Task: estimate the r²SCAN-D4//PBE0-D3(BJ) result for gaseous [FeCl2]2 (remark: a ground state's spin is unsure).
Answer: energy of the nonet relative to the singlet 14.1 kJ/mol

Task: estimate the ωB97M-V//PBE0-D3(BJ) result for gaseous [FeBr2]2 (remark: spin-contaminated; a ground state's spin is unsure).
Answer: energy of the nonet relative to the singlet 7.8 kJ/mol